4H-silicon carbide, substitutional Cl on the C site neighboring a N interstitial defect (Cl_C–N_i), in its lowest form at each charge / DFT (r2SCAN) (remark: not checked against measurements) / relaxation volume (charge 0): 16.9 Å³ / slope of the formation energy with tensile biaxial strain in the (001) plane (charge 0): -124 meV/% / slope of the formation energy with tensile strain under uniaxial stress along [100] (charge 0): -49 meV/%